Computed values

Calculations on rhombohedral MgHg4S5 (space group R-3m) with DFT-PBEsol yield a calculated band gap of 0.00 eV.
With DFT-PBEsol, we obtain for Rb2CaCl2I2 (space group I4/mmm) a static dielectric constant of 8.2.
With WC, we obtain for trigonal ZnMgTe2 (space group P-31m) (remark: doubtful: it includes the strain energy of another functional's geometry) an energy of mixing from MgTe and ZnTe in the P63/mmc structure of 28.04 meV/atom.
Calculations on monoclinic AlGa3N3Sb (space group Cm) (-2.4% equibiaxial strain in (001)) with BEEF-vdW yield a calculated band gap of 0.00 eV.
Calculations on orthorhombic tin(IV) sulfide (space group Pnnm) with hybrid DFT (HSE06) yield a calculated band gap of 0.58 eV. When SnS2 (P-3m1) is measured, the band gap is 2.31 eV.
With hybrid DFT (HSE06), we obtain for monoclinic Tl3SeCl (space group C2/m) (in the unit cell of Tl3SCl) a calculated band gap of 0.44 eV.
With DFT (r2SCAN), we obtain for monoclinic Zn2Rb2OSe2 (space group C2/m) (under uniaxial strain of -1% in the [100] direction) an energy relative to the unstrained cell of 0.680 meV/atom and a uniaxial stress, positive in tension of -0.910 GPa.
Calculations on monoclinic La3Sr3P3Te2Se (space group Cm) with DFT (r2SCAN) yield a static dielectric constant of 18.0.
Calculations on monoclinic SiGeS4 (space group P21) with r²SCAN+D3(BJ) yield a mean distance from Si to its 4 nearest neighbours of 2.134 Å and a mean distance from Ge to its 4 nearest neighbours of 2.225 Å.
Calculations on MgTaN2 (space group I41/amd) with MACE-MPA-0 (machine-learned potential) yield a volume of 10.3 Å³ per atom.
With hybrid DFT (HSE06), we obtain for monoclinic Al4SbP3 (space group P21) a lowest optical phonon at the zone centre (negative if imaginary) of 84.53 cm⁻¹.
With DFT (LDA), we obtain for tetragonal Ti2Ge (space group I4/mmm) a volume of 15.2 Å³ per atom.
Calculations on Sn5Ge2Si3 (space group Imm2) (-0.8% biaxial strain in the (100) plane) with DFT-PBEsol yield a density of states within about 0.2 eV of the Fermi level of 0.126 states/eV per atom, an energy relative to the unstrained cell of 0.938 meV/atom and a mean in-plane stress, positive in tension of -0.665 GPa.
Calculations on cubic SrHe2TiF6 (space group Fm-3m) with DFT (LDA) yield a calculated smallest direct gap of 5.083 eV.
With r²SCAN+D3(BJ), we obtain for monoclinic ZrHf2SSe5 (space group Cm) (+2% equibiaxial strain in (001)) a lowest optical phonon at the zone centre (negative if imaginary) of 55.87 cm⁻¹.
Calculations on monoclinic Ga4N2PAs (space group Pm) with SG4 yield a density of states within about 0.2 eV of the Fermi level of 0.112 states/eV per atom.